Simulation summary

With optB88-vdW//rev-vdW-DF2, we obtain for MoO(OH)Br2* dissociation to MoO2Br2* and H* on Mo/Si-terminated t-MoSi2(110) (remark: the same calculation in rev-vdW-DF2 missed its lab check) an intrinsic activation energy of the surface step, from the adsorbed reactant of 0.88 eV.
Calculations on atomic Cl on the W(110) surface (1.8 Cl atoms/nm², most stable site) with r²SCAN+rVV10 on rescaled rev-vdW-DF2 geometries (remark: the same calculation in rev-vdW-DF2 missed its lab check on pure metals) yield a Cl adsorption energy, reference gaseous HCl minus one-half H2, negative = exothermic of -2.06 eV.
Calculations on an I atom (bonded to Si of the surface) of reacted HfI4 (split into HfI2 (on Ni and Si), I (on Ni) and I (on Si)) on clean NiSi(010) surface (indexed in Pnma with b as the shortest axis) (coverage 0.89 per nm²) with r²SCAN ΔSCF on r²SCAN+rVV10 geometries (remark: not checked against measurements; the thin slab distorts; the surface is metastable, as it has a lower form; other products may be lower) yield a ΔBE(I 3d5/2) vs. I bonded to Hf in HfI4(g) (adsorbate-free surface work function Φ added) of -2.35 eV, an I 3d5/2 BE shift, initial-state part (adsorbate-free surface WF added, reference: I bonded to Hf in gas-phase HfI4) of 0.06 eV and an electronic relaxation part of the work-function-corrected iodine 3d5/2 XPS shift vs. I attached to Hf in HfI4 vapour (Φ of the adsorbate-free surface added) of -2.41 eV.
Calculations on an O atom (bonded to 3 Ga; 3.05 Å from the defect) at an O vacancy (charge 0; the missing O was bonded to 2 Ga and 1 Zn; nearest metals Ga at 1.6 Å, Zn at 1.7 Å, Ga at 2.8 Å, Zn at 3.0 Å and Ga at 3.2 Å) in a-Ga-Zn-O (cation ratio Ga:Zn = 1:1) with r2SCAN (remark: not checked against measurements; a learned potential made the glass; with the core hole its sign may differ) yield an initial-state O 1s core-level shift (CLS) from the mean O binding energy in the defect-free film of 0.25 eV and an initial-state O 1s core-level binding energy shift relative to the same atom in the defect-free structure of -0.25 eV.
Calculations on a Ga atom (bonded to 4 O at 1.83 to 1.89 Å) in amorphous In-Ga oxide (In:Ga = 1:1) (defect-free, quenched sample 7) with LAK on r²SCAN geometries (remark: such values missed their lab check; a learned potential made the glass) yield a C_Q (e²qQ/h) of ⁷¹Ga of 14.3 MHz.
Calculations on a Zn atom (neighbours O at 1.96, 2.00, 2.03 and 2.04 Å; nearest metal Zn at 2.60 Å; 2.56 Å from the defect) at interstitial H (charge +1; as a hydroxyl; nearest metals Zn at 2.5 Å, Zn at 2.6 Å, Zn at 2.6 Å, Zn at 2.7 Å and Zn at 2.9 Å) in amorphous In-Zn oxide (In:Zn = 1:2) with LAK ΔSCF on r²SCAN geometries (remark: not checked against measurements; a learned potential made the glass; without the cell's charged background, about 0.2 eV higher per unit of positive charge) yield a Zn 2p chemical shift in binding energy, referenced to the average of all Zn sites in the defect-free film of 0.35 eV.
With r²SCAN on HSE06 geometries, we obtain for the Ta_Hf defect in HfZrO4 [Pc] (polar orthorhombic phase, Hf and Zr in alternate (001) planes, charge -1, spin 1, about C1 symmetry, nucleus: Hf with 7 O at 2.05 to 2.22 Å, 3.48 Å from the atom with the most spin) a spin-up minus spin-down electron count in the atom's Voronoi cell of 0.012 electrons.
Calculations on a single Zr adatom on Re(0001) with r²SCAN+rVV10 yield a shortest distance to an Re atom at the transition state of the lowest-barrier hop of 2.51 Å, a height above the topmost atom of the clean surface at the saddle point of the lowest-barrier hop of 2.06 Å, a Bader charge at the transition state for the most favourable hop of 1.08 e and a Hirshfeld spin moment (absolute value) of the diffusing adatom at the top of the lowest hopping barrier of 0.10 Bohr magnetons.
Calculations on vacancy-assisted diffusion of substitutional In on Zn sites in cubic ZnS (path: the lowest for long-range travel, charge -1) with PBEsol (remark: a rival form or path lies close; not checked against measurements) yield a lowest eigenvalue of the saddle-point elastic dipole tensor relative to the orientation-averaged ground state (positive for lattice expansion) of -2.7 eV, an intermediate principal value of the saddle-point elastic dipole tensor relative to the orientation-averaged ground state (positive = expansive) of 1.3 eV and a largest principal value of the saddle-point elastic dipole tensor relative to the orientationally averaged ground-state dipole tensor (positive for lattice expansion) of 3.7 eV.
With rev-vdW-DF2, we obtain for the band of the O-H stretch of hydrogen-bonded OH bonded to In and Zn (one mode per cell) at the reacting site before the step O-H* + O-SiH2(NHtBu)* → (O)2SiH2* + tBuNH2 (earlier: SiH2(NHtBu)2 binds at O-H and loses NHtBu as tBuNH2) on amorphous InGaZnO4 with 6.9 OH per nm² (1.2 nm² cell) (remark: one small patch, and a learned potential made the glass) a mean bond length ⟨r⟩ of the stretching bonds of 0.983 Å.
Calculations on reacted SiI4 (split into I2Si (on Ge) and 2 × I (on Ge)) on bare Ge(100) in the p(2×2) buckled-dimer reconstruction (coverage 0.78 per nm²) with r²SCAN on r²SCAN+rVV10 geometries (remark: other products may be lower) yield a vacuum-level shift upon adsorption (vs. the adsorbate-free surface) of 0.25 eV.
Calculations on the reaction O-H* + SnCl4 → O-SnCl3* + HCl (first ligand exchange) on α-cristobalite SiO2(101) with a single-silanol density of 4.9 nm⁻² (1.63 nm² cell) with r²SCAN+rVV10 yield a zero-point vibrational energy (ZPVE) correction to the barrier from the adsorbed state of -0.03 eV, a zero-point energy correction to the transition-state energy relative to the separated reactants of -0.01 eV, a ZPE correction to the pre-reaction adsorption energy of 0.02 eV and a change in zero-point energy from isolated reactants to isolated products of -0.14 eV.